Calculated properties

compound, space group, functional, formation energy [eV/atom]
orthorhombic Fe10Tm9Ge10, Immm, r2SCAN meta-GGA, -0.57
ZnSn2O2(PO4)2, Fdd2, r2SCAN meta-GGA, -2.04